{"formula": "ZnHg3Se2Te2", "sg": "Cmm2, orthorhombic", "xc": "r2SCAN", "energy of formation [eV per atom]": -0.3}
{"formula": "Lu2NiZn", "sg": "Fm-3m", "xc": "PET-OMat-S (machine-learned potential)", "energy of formation [eV per atom]": -0.4}
{"formula": "Zr3MnO", "sg": "Pm-3m, cubic", "xc": "SCAN+rVV10", "energy of formation [eV per atom]": -1.2}
{"formula": "Ga3AlAs2Sb2", "sg": "P3m1", "xc": "PBEsol", "energy of formation [eV per atom]": -0.2}